Calculated properties

When rhombohedral ZrNp3Rb3S8 (No. 166) is calculated with r²SCAN+rVV10, the magnitude of the Np spin magnetic moment with spin-orbit coupling is 3.44 μB and the total spin moment M_spin with spin–orbit coupling (SOC) is 11.60 μB per formula unit.